Simulation summary

B2NP (P-4m2) by GW (G0W0 from LDA) → calculated band gap 1.61 eV
cubic rubidium sulfide, -0.8% biaxial strain in the (001) plane by MS2 → calculated band gap 2.44 eV
rock-salt barium selenide (Fm-3m), at 3 GPa by GW (G0W0 from PBE) → calculated band gap 2.92 eV; vs experiment: BaSe (Fm-3m) at ambient pressure: band gap 3.7 eV
cubic boron nitride, -1% biaxial strain in the (110) plane by HSE06@PBE → calculated band gap 5.76 eV; vs experiment: unstrained BN (zincblende, F-43m): band gap 6.4 eV (300 K)
As$_{2}$BIn$_{2}$Sb (I-4m2) by r2SCAN meta-GGA → calculated band gap 0.00 eV
ZnTe (F-43m), at 4 GPa by GW (G0W0 from PBE) → calculated band gap 2.65 eV; vs experiment: ZnTe (cubic, F-43m) at ambient pressure: band gap 2.2 eV (298 K)
NaCl-type strontium selenide, at 8 GPa by GW (G0W0 from PBE) → calculated band gap 3.00 eV; vs experiment: SrSe (NaCl type, Fm-3m) at ambient pressure: band gap 3.81 eV (single crystal, 2 K, indirect, X conduction band to Γ valence band)
CNNaO (R3m), +2% biaxial strain in the (0001) plane, other dimensions held by HSE06@PBE → calculated band gap 5.89 eV